Simulation summary

alpha-Al2O3 (space group R-3c), Ga on Al's site next to a vacancy of Al, charge -2, spin 1/2, about C1 symmetry, nucleus: O with 3 Al at 1.77 to 1.85 Å, 2.71 Å from the atom with the most spin by HSE06 hybrid DFT -> p-projected spin magnetization within the atom's PAW sphere 0.021 electrons